Computed values

When Mg4Pd7Ga6 in #229 is calculated with r²SCAN, the mean Bader basin volume V_Bader of Mg is 6.1 Å³, the mean Bader basin volume V_Bader of Pd is 21.1 Å³ and the mean Bader basin volume V_Bader of Ga is 17.0 Å³.
We ran r²SCAN on ordered Cs0.5Na0.5ReO4 in #164 and found that its mean Bader basin volume V_Bader of Cs is 35.6 Å³, its mean Bader basin volume V_Bader of Na is 8.3 Å³, its mean Bader basin volume V_Bader of Re is 12.4 Å³ and its mean Bader basin volume V_Bader of O is 20.0 Å³.
We ran r²SCAN+rVV10 on AgSe5 in Cc and found that its mean Bader basin volume V_Bader of Ag is 21.8 Å³ and its mean Bader basin volume V_Bader of Se is 28.8 Å³.
When TaAlB4 in Immm is calculated with r²SCAN, the mean Bader basin volume V_Bader of Ta is 12.0 Å³, the mean Bader basin volume V_Bader of Al is 4.3 Å³ and the mean Bader basin volume V_Bader of B is 9.2 Å³.
We ran r²SCAN on TiNiIrAl in #216 and found that its mean Bader basin volume V_Bader of Ti is 8.9 Å³, its mean Bader basin volume V_Bader of Ni is 14.0 Å³, its mean Bader basin volume V_Bader of Ir is 25.6 Å³ and its mean Bader basin volume V_Bader of Al is 5.6 Å³.
We ran r²SCAN+rVV10 on RbTlCeCl6 in #163 and found that its mean Bader basin volume V_Bader of Rb is 29.3 Å³, its mean Bader basin volume V_Bader of Tl is 33.0 Å³, its mean Bader basin volume V_Bader of Ce is 17.6 Å³ and its mean Bader basin volume V_Bader of Cl is 35.1 Å³.
When magnesium fluoride in #141 is calculated with r²SCAN, the mean Bader basin volume V_Bader of Mg is 4.5 Å³ and the mean Bader basin volume V_Bader of F is 15.7 Å³.
When La2PH3 in #164 is calculated with r²SCAN, the mean Bader basin volume V_Bader of La is 20.8 Å³, the mean Bader basin volume V_Bader of P is 29.7 Å³ and the mean Bader basin volume V_Bader of H is 9.0 Å³.